LiGaGeSeS3 (P1, no. 1) was studied in r²SCAN, where its static dielectric constant equals 7.8. Within r²SCAN, MgZn4S4Se (R3m) (+3% biaxial strain in the (0001) plane) is found to have a static dielectric constant of 8.9. Within r²SCAN, Sr3Al2As4 (C2/c) (-0.75% biaxial strain in the (100) plane) is found to have a static dielectric constant of 15.2. K3Ag3AsP (R3m, no. 160) was studied in PBEsol (remark: doubtful), where its static dielectric constant equals 13.8. GaSbO4 (P21/c, no. 14) was studied in r²SCAN+D3(BJ), where its static dielectric constant equals 12.1. NaH2SI (Pmma) was studied in r²SCAN, where its static dielectric constant equals 5.1. Within r²SCAN, RaS2 (C2/c) is found to have a static dielectric constant of 9.1. SrCaS6 (P-4) was studied in r²SCAN, where its static dielectric constant equals 16.4. Mg2Zn2S3Se (P3m1, no. 156) (+2% uniaxial strain along [11-20]) was studied in r²SCAN, where its static dielectric constant equals 7.8. Within PBEsol, KTaO3 (R-3, no. 148) is found to have a static dielectric constant of 10.3. When KTaO3 (perovskite, Pm-3m) is measured, the static permittivity is 243 (295 K). Cs2AlGaF8 (I4/mmm) was studied in r²SCAN, where its static dielectric constant equals 7.0. MgH4O2Cl2 (C2/m, no. 12) was studied in PBEsol, where its static dielectric constant equals 5.6. Na3WO3F3 (R3, no. 146) (+2.4% uniaxial strain along [0001]) was studied in r²SCAN+D3(BJ)-ATM, where its static dielectric constant equals 5.8. GaAl4N5 (Imm2) was studied in r²SCAN+D3(BJ)-ATM, where its static dielectric constant equals 8.3. K3NaTe2 (P-4m2, no. 115) was studied in PBEsol, where its static dielectric constant equals 7.3. Within PBEsol, Ca2Y4SO7 (R3m) is found to have a static dielectric constant of 15.9. Within r²SCAN, Ba4SiGeS4Se4 (Pm, no. 6) (+0.75% uniaxial strain along [010]) is found to have a static dielectric constant of 11.9. Within PBEsol, K4H2SeSI2 (Pm, no. 6) is found to have a static dielectric constant of 6.4. Na2SnTeO6 (R3, no. 146) (+2% uniaxial strain along [0001]) was studied in r²SCAN, where its static dielectric constant equals 7.6. Within PBEsol, BaMg5P4 (P-3m1) is found to have a static dielectric constant of 19.6. Within r²SCAN+D3(BJ)-ATM, SrCaO2 (I41/amd) is found to have a static dielectric constant of 19.3. CaH4O2Br2 (C2/m, no. 12) was studied in r²SCAN, where its static dielectric constant equals 4.2. Within r²SCAN, SrAs2Se2S2 (P1, no. 1) is found to have a static dielectric constant of 18.0. Na2LaScSeS3 (Pm, no. 6) (+2% biaxial strain in the (010) plane) was studied in r²SCAN, where its static dielectric constant equals 19.2.